Within DFT-r2SCAN, Ta5Pd2 (I4/mmm) is found to have a minimum tantalum–palladium bond distance d_min of 2.71 Å and a NN Ta–Ta separation of 2.85 Å.